First-principles data

| formula | symmetry | case | experimental value | method | remark | result |
|---|---|---|---|---|---|---|
| ZrCo<sub>2</sub>As<sub>2</sub> | I4/mmm, no. 139 | - | - | r2SCAN+rVV10 | - | volume 14.4 Å³/atom |
| Zr2Ge | I4/mcm | - | - | HSE | - | volume 19.9 Å³/atom |
| B20 PtAl | - | +1.2% uniaxial strain parallel to [111] | - | r2SCAN-L | - | volume 14.7 Å³/atom |
| SrCaCd | P4/nmm, no. 129 | - | - | r²SCAN | - | volume 37.6 Å³/atom |
| MgSnBr<sub>6</sub> | R-3, no. 148 | - | - | r²SCAN | without LO-TO splitting | highest zone-center phonon 221 cm-1 |
| Sr<sub>4</sub>YSc<sub>7</sub>O<sub>16</sub> | Pm, no. 6 | P = 2 GPa | - | HSE | - | calculated band gap 5.17 eV |
| ordered Cs<sub>0.25</sub>K<sub>0.25</sub>Rb<sub>0.5</sub>MgAs | I4mm, no. 107 | - | - | HSE | without LO-TO splitting | highest zone-center phonon 309 cm-1 |
| LiIr | P-6m2, no. 187 | - | - | GGA-PBEsol | - | formation energy -0.18 eV/atom |
| CdPb<sub>3</sub>Se<sub>2</sub>STe | Cm, no. 8 | - | - | LDA | doubtful | hole mass (harmonic mean over directions) 0.641 m_e |
| MnCo4Ga3 | R-3m | - | - | r2SCAN+rVV10 | - | density of states within about 0.2 eV of the Fermi level 0.532 states/eV per atom; spin polarisation near the Fermi level 27.71 %; largest spin moment on one atom 3.334 μB |
| Cs<sub>3</sub>F<sub>2</sub>I | P-3m1, no. 164 | - | - | GGA-PBEsol | without LO-TO splitting | highest zone-center phonon 191 cm-1 |
| BaNi3Ga2 | P6/mmm | - | - | AM05 | - | volume 16.0 Å³/atom |
| BaPtSi<sub>3</sub> | I4mm, no. 107 | - | - | LDA | - | formation energy -0.69 eV/atom |
| NbIrCo<sub>2</sub> | P4/mmm, no. 123 | (110) plane strained biaxially by +1.6% | - | GGA-PBEsol | - | resistivity at 300 K 12.7 μΩ cm |
| SeO<sub>2</sub> | Pmc2<sub>1</sub>, no. 26 | - | - | rVV10 | without LO-TO splitting | highest zone-center phonon 856 cm-1 |
| CaSrNF | R3m | - | - | HSEsol | - | calculated smallest direct gap 2.615 eV |
| Na<sub>3</sub>TeO<sub>3</sub>F<sub>3</sub> | R3, no. 146 | - | - | GGA-PBEsol | - | static dielectric constant 6.3 |
| Cu<sub>4</sub>Ni | C2/m, no. 12 | at the lattice parameters of Cu<sub>4</sub>Al | unstrained Cu0.8Ni0.2 (alloy, Fm-3m): resistivity 26 μΩ cm (295 K, as received) | r²SCAN | - | resistivity at 300 K 2.9 μΩ cm |
| TiNbCr4 | F-43m | - | - | revTPSS | - | density of states within about 0.2 eV of the Fermi level 0.643 states/eV per atom |
| ordered Zr<sub>0.5</sub>Ti<sub>1.5</sub>CS | P3m1, no. 156 | - | - | SevenNet-0 (machine-learned potential) | - | shear modulus (Hill average) 84.49 GPa; Young's modulus (Hill average) 217.8 GPa; elastic constant C11 259.5 GPa; elastic constant C12 110.7 GPa; elastic constant C13 129.6 GPa; elastic constant C33 295.7 GPa |
| ordered Mg<sub>0.25</sub>Cd<sub>0.5</sub>Hg<sub>0.25</sub>Se | I-42m, no. 121 | - | - | HSE | - | volume 28.4 Å³/atom |
| Al<sub>2</sub>SbBi | P-4m2, no. 115 | - | - | HSE | - | calculated band gap 1.18 eV |
| Na2CdSnS4 | I-4 | - | - | MACE-MPA-0 (machine-learned potential) | - | volume 27.7 Å³/atom |
| CaBi<sub>2</sub>SnO<sub>6</sub> | R3, no. 146 | - | - | GGA-PBEsol | - | static dielectric constant 36.2 |